formula; symmetry; functional; result; measured
Ta3C2; R-3m; r²SCAN; "ρ (I ∥ a) at 300 K 19 micro-ohm cm; c-axis resistivity at 300 K 9.4 micro-ohm cm"; -
Mg2Tl; P-62m; r²SCAN; "ρ (I ∥ a) at 300 K 37 micro-ohm cm; c-axis resistivity at 300 K 12 micro-ohm cm"; -
YIrAl5; P4/mmm; PBEsol + spin-orbit coupling; "ρ (I ∥ a) at 300 K 11 micro-ohm cm; c-axis resistivity at 300 K 26 micro-ohm cm"; -
EuAuP; P6_3/mmc; GGA-PBEsol; "ρ (I ∥ a) at 300 K 37 micro-ohm cm; c-axis resistivity at 300 K 140 micro-ohm cm"; -
hcp Re; P6_3/mmc; PBEsol + spin-orbit coupling; "ρ (I ∥ a) at 300 K 15 micro-ohm cm; c-axis resistivity at 300 K 13 micro-ohm cm"; resistivity = 17.5 μΩ cm (single crystal, in the basal plane, 275 K), resistivity = 17.63 μΩ cm (hcp, single crystal, along c, 300 K)
YNiP; P6_3/mmc; r²SCAN; "ρ (I ∥ a) at 300 K 24 micro-ohm cm; c-axis resistivity at 300 K 40 micro-ohm cm"; -
LaPdP; P6_3/mmc; r²SCAN; "ρ (I ∥ a) at 300 K 48 micro-ohm cm; c-axis resistivity at 300 K 240 micro-ohm cm"; -
Rh2ZnIn; P4/mmm; r²SCAN; "ρ (I ∥ a) at 300 K 3.7 micro-ohm cm; c-axis resistivity at 300 K 4.2 micro-ohm cm"; -
ThCoGa; P-62m; PBEsol + spin-orbit coupling; "ρ (I ∥ a) at 300 K 70 micro-ohm cm; c-axis resistivity at 300 K 34 micro-ohm cm"; -
ZrCu2P2; P-3m1; r²SCAN; "ρ (I ∥ a) at 300 K 27 micro-ohm cm; c-axis resistivity at 300 K 16 micro-ohm cm"; -
LaRh2Ge2; I4/mmm; r²SCAN; "ρ (I ∥ a) at 300 K 34 micro-ohm cm; c-axis resistivity at 300 K 13 micro-ohm cm"; -
TiNb5Ir2; P-4m2; r²SCAN; "ρ (I ∥ a) at 300 K 24 micro-ohm cm; c-axis resistivity at 300 K 22 micro-ohm cm"; -
La2Rh5B4; Fmmm; r²SCAN; "ρ (I ∥ a) at 300 K 62 micro-ohm cm; ρ (I ∥ b) at 300 K 26 micro-ohm cm; c-axis resistivity at 300 K 100 micro-ohm cm"; -
RhHf2N2; I4/mmm; r²SCAN; "ρ (I ∥ a) at 300 K 12 micro-ohm cm; c-axis resistivity at 300 K 79 micro-ohm cm"; -
MnCoGe; P3m1; GGA-PBEsol; "ρ (I ∥ a) at 300 K 42 micro-ohm cm; c-axis resistivity at 300 K 72 micro-ohm cm"; -
YRu2Si2; I4/mmm; r²SCAN; "ρ (I ∥ a) at 300 K 19 micro-ohm cm; c-axis resistivity at 300 K 11 micro-ohm cm"; -
Pd5SnSi; P4/mmm; PBEsol + spin-orbit coupling; "ρ (I ∥ a) at 300 K 14 micro-ohm cm; c-axis resistivity at 300 K 10 micro-ohm cm"; -
ZrRu4Al3; P4/mmm; r²SCAN; "ρ (I ∥ a) at 300 K 15 micro-ohm cm; c-axis resistivity at 300 K 15 micro-ohm cm"; -
Ni3Pt; Pmmm; GGA-PBEsol; "ρ (I ∥ a) at 300 K 3.4 micro-ohm cm; ρ (I ∥ b) at 300 K 3.9 micro-ohm cm; c-axis resistivity at 300 K 3.5 micro-ohm cm"; -
Nb7B4C4; Immm; r²SCAN; "ρ (I ∥ a) at 300 K 21 micro-ohm cm; ρ (I ∥ b) at 300 K 22 micro-ohm cm; c-axis resistivity at 300 K 69 micro-ohm cm"; -
LaOsGe3; I4mm; PBEsol + spin-orbit coupling; "ρ (I ∥ a) at 300 K 42 micro-ohm cm; c-axis resistivity at 300 K 23 micro-ohm cm"; -
Sc3RhAl3Si2; P-62m; r²SCAN; "ρ (I ∥ a) at 300 K 40 micro-ohm cm; c-axis resistivity at 300 K 43 micro-ohm cm"; -
C49 TiSi2; -; r²SCAN; "ρ (I ∥ a) at 300 K 14 micro-ohm cm; ρ (I ∥ b) at 300 K 37 micro-ohm cm; c-axis resistivity at 300 K 13 micro-ohm cm"; resistivity = 123 μΩ cm (C49), resistivity = 60 μΩ cm (C49)
Y3Mg3Pt2Cu; P-62m; PBEsol + spin-orbit coupling; "ρ (I ∥ a) at 300 K 76 micro-ohm cm; c-axis resistivity at 300 K 24 micro-ohm cm"; -